- LaPPd in P6_3/mmc: HSE06 + SOC number density of carriers of each sign without doping at 300 K 3.5e+20 per cm³, number density of carriers of each sign without doping at 600 K 3.9e+20 per cm³, number density of carriers of each sign without doping at 900 K 4.5e+20 per cm³
- scheelite-type BaO4W: r2SCAN meta-GGA α_V/3 at 100 K 8.1 ppm/K, α_V/3 at 200 K 10.6 ppm/K, α_V/3 at 300 K 11.5 ppm/K, α_V/3 at 400 K 11.9 ppm/K, α_V/3 at 500 K 12.1 ppm/K, α_V/3 at 700 K 12.4 ppm/K; vs measured: linear thermal expansion coefficient = 23 10⁻⁶/K (tetragonal, along c)